First-principles data

Cs6CrAs4 in P63mc; r2SCAN+rVV10; distance between the nearest chromium and arsenic atoms 2.29 Å; distance between the nearest cesium and arsenic atoms 3.51 Å